Task: estimate the DFT (PBE) result for Cd2Zn2S3Se in Pm.
Answer: mean electron mass 0.12 electron masses

Task: estimate the SCAN result for Rb2Te in P63/mmc (at 1.5 GPa).
Answer: mean electron mass 0.27 electron masses

Q: What does rev-vdW-DF2 give for monoclinic W4Se3Te5 in Pm (remark: doubtful)?
A: The mean electron mass is 0.45 electron masses.

Task: estimate the AM05 result for GeSi3 in P3m1 (+2.4% biaxial strain in the (0001) plane) (remark: doubtful: the gap is so narrow that the bands may be inverted).
Answer: mean electron mass 0.12 electron masses